First-principles data

According to r2SCAN on r2SCAN+rVV10 geometries, the reaction Zn-O + CH3OH → Zn-OCH3 + H-O of one molecule with one Zn-O bond in amorphous InGaZnO4 (lowest found in a search over such bonds) (remark: the same calculation in r2SCAN+rVV10 missed its lab check on reaction energies; a learned potential made the glass; the search is unsure in glasses with a metal; the attacked bond doesn't fully break) has a net reaction energy E_rxn (reference: molecule in vacuum and empty glass matrix, negative values favorable) of 0.65 eV. According to r²SCAN, one impact of a neutral 25 eV Ar atom on α-quartz (SiO2) (0001) with 9.7 geminal silanols per nm² and 2.8 per nm² of added HF (incident along the normal, on a line that passes 1.49 Å from H 2.4 Å above the top and 1.65 Å from O 1.6 Å above the top, slab at 0 K, at the moment of the greatest force on the projectile) (remark: not checked against measurements; one trajectory, not a mean) has an E_pot − E_pot(slab at rest, projectile at ∞) of 9.17 eV. At the LAK on r2SCAN geometries level, an O atom (neighbours Ga at 1.98 Å (which has 6 O), Ga at 1.99 Å (4 O), In at 2.12 Å (4 O), In at 2.20 Å (5 O); 2.56 Å from the defect) at an O vacancy holding one H (charge 0; as H on metal; the missing O was bonded to 1 In and 2 Ga; nearest metals Ga at 1.7 Å, Ga at 2.1 Å, In at 3.0 Å, Ga at 3.2 Å and Ga at 3.3 Å) in In-Ga-Zn oxide (amorphous, 1:4:1 metal atomic ratio) (remark: a learned potential made the glass; it may ionize in a larger cell; this form is never the stable one in HSE06) shows a site-projected s spin magnetisation (PAW sphere) of 0.011 electrons and an atomic p spin population (PAW sphere) of 0.069 electrons. At the binary-encounter-Bethe (BEB) theory on G0W0 levels//ωB97X-D3(BJ) level, gaseous GaCl2(SMe) (name: dichloro(methanethiolato)gallium) (remark: not checked against measurements) shows a total electron-impact ionization cross section at 100 eV of 15.4 Å², a total electron-impact ionization cross section at 200 eV of 12.2 Å², a total electron-impact ionization cross section at 500 eV of 7.24 Å² and a total electron-impact ionization cross section at 1000 eV of 4.46 Å². At the r2SCAN on HSE06 geometries level, Sc on Hf's site next to Sr on Hf's site in HfZrO4 [Pc] (polar orthorhombic phase, Hf and Zr in alternate (001) planes, charge 0, spin 1/2, about C1 symmetry) (remark: a lower, rearranged state exists) shows a total net spin on hafnium atoms of -0.02 electrons, a total net spin on oxygen atoms of 1.00 electrons, a total net spin on scandium atoms of 0.00 electrons, a total net spin on strontium atoms of 0.02 electrons and a total net spin on zirconium atoms of -0.01 electrons. At the GGA-PBEsol level, hexagonal cobalt metal [No. 194] (uniaxial strain εzz, z ⊥ (11-20), εxx = εyy = εxy = 0) shows a net magnetic moment M per 2-atom cell at tensile strain ε = 0% of 3.14 Bohr magnetons, a net magnetic moment M per 2-atom cell at tensile strain ε = 1.2% of 3.16 Bohr magnetons, a net magnetic moment M per 2-atom cell at tensile strain ε = 3% of 3.18 Bohr magnetons, a net magnetic moment M per 2-atom cell at tensile strain ε = 6% of 3.23 Bohr magnetons and a net magnetic moment M per 2-atom cell at tensile strain ε = 9% of 3.28 Bohr magnetons. At the r²SCAN level, Sn occupying the Cu site at the (211) twin boundary in θ-CuAl2 (solute coverage 1.36 atoms/nm²) (remark: not checked against measurements; may include another fault beside the boundary; a lower, rearranged form isn't counted) shows an E_seg at the most stable site vs. the same site type in bulk CuAl2 (negative if bound) of -0.38 eV. At the HSE level, interstitial C near the interface of amorphous Al2O3 on amorphous InGaZn4O7 (1.8 Å into the amorphous InGaZn4O7 from interface 1, bonded to 3 O at charge +4, bonded to 1 O + 2 Zn at charge 0) (remark: one site in one model; its depth differs with its charge; this method missed its lab check) shows a Fermi contact term of the C-13 hyperfine interaction on the highest-spin-density atom, charge state +3 of 305.9 MHz. According to HSE06-D3(BJ)//r2SCAN+rVV10, the reaction O-H* + BBr3 → O-BBr2* + HBr (first ligand exchange) on hydroxylated m-HfO2(-111) (2.3 terminal OH nm⁻², 2.3 bridging OH nm⁻²) (1.31 nm² supercell) (remark: r2SCAN+rVV10 missed its lab check on barriers; a higher saddle may lie on the way; a lower path may exist; the products lie above the transition state; the saddle covers only a later part of the step) has an activation barrier from the start of the path of 0.56 eV and a transition-state energy relative to the separated reactants of -2.36 eV. At the r2SCAN on r2SCAN+rVV10 geometries level, reacted Si2Cl6 (split into Cl5Si2 (on O) and Cl (on Zn)) on hydroxylated w-ZnO(0001) with a bridging OH coverage of 5.6 nm⁻² (θ = 0.92 nm⁻²) (remark: the slab has an unscreened polarization field; other products may be lower) shows an adsorbate-induced VL shift vs. the surface before adsorption of 1.65 eV. At the binary-encounter-Bethe (BEB) theory on G0W0 levels//ωB97X-D3(BJ) level, gaseous CHCl2I (name: dichloroiodomethane) (remark: not checked against measurements) shows a rate coefficient for ionization by electron impact (Maxwell–Boltzmann distribution, k_BT_e = 2 eV) of 4.5e-16 m³/s, a rate coefficient for ionization by electron impact (Maxwell–Boltzmann distribution, k_BT_e = 3 eV) of 3.7e-15 m³/s, a rate coefficient for ionization by electron impact (Maxwell–Boltzmann distribution, k_BT_e = 5 eV) of 2.3e-14 m³/s and a rate coefficient for ionization by electron impact (Maxwell–Boltzmann distribution, k_BT_e = 10 eV) of 1.1e-13 m³/s. At the optB88-vdW//rev-vdW-DF2 level, SiH2I2(ads) → SiHI2(ads) + H(ads) on tetragonal WSi2(112) (Si termination, Si precoverage 14.5 nm⁻²) (surface cell area 1.24 nm²) (remark: not checked against measurements; the surface itself rearranges; the layer rearranges into a lower form than its reference; an adsorbed state may be short-lived; the search may have missed a lower arrangement of the layer) shows an energy change of the surface reaction, each species adsorbed on its own of -1.39 eV. At the RPBE level, PH3 adsorbate on the clean (100) surface of nickel (coverage 1.04 per nm², reacted: split into P (on Ni) and 3 × H (on Ni), 3 P-H bonds opened) (remark: the same calculation in r2SCAN+rVV10 missed its lab check; other products may be lower) shows an energy change on reactive adsorption of the gas-phase molecule (negative if exothermic) of -2.82 eV. At the PBEsol ΔSCF on r2SCAN+rVV10 geometries level, a surface N atom (bonded to 3 Si, and to Zr of the adsorbate; 0.3 Å below the adsorbate-free surface's top heavy atom) beside reacted ZrCl4 (split into Cl2Zr (on N and Si) and 2 × Cl (on Si)) on bare (10-10) β-Si3N4 (θ = 0.76 nm⁻²) (remark: its lab check passed, but had no case like this; other products may be lower) shows an EB(N 1s) (adsorbate-free surface E_vac = 0, calibrated to one experimental line) of 404.52 eV and a N 1s core-level shift with respect to the substrate line of 0.86 eV. At the HSE06+D3(BJ) level, an O vacancy near the interface of amorphous SiO2 on single-layer MoS2 (layer: amorphous SiO2, distance from interface 2: 4.0 Å, bonded atoms: 2 Si) (remark: one site in one model) shows a total spin magnetic moment (q = +1) of 1 Bohr magnetons, a minimum Si–Si distance across the vacancy (q = +1) of 4.20 Å and a largest Hirshfeld atomic magnetic moment, on Si, in charge state +1 of 0.71 Bohr magnetons. At the r²SCAN level, an O atom (bonded to 1 In and 3 Zn; 3.55 Å from the defect) at interstitial H (charge +1; as a hydroxyl; nearest metals Zn at 2.5 Å, Zn at 2.5 Å, Zn at 2.5 Å, In at 2.7 Å and In at 2.8 Å) in indium zinc oxide (amorphous, 1 In per 1 Zn) (remark: such values missed their lab check; a learned potential made the glass; includes a lasting rearrangement of the glass) shows an electric quadrupole coupling constant C_Q of the O-17 nucleus of 1.65 MHz and an EFG tensor asymmetry of 0.77.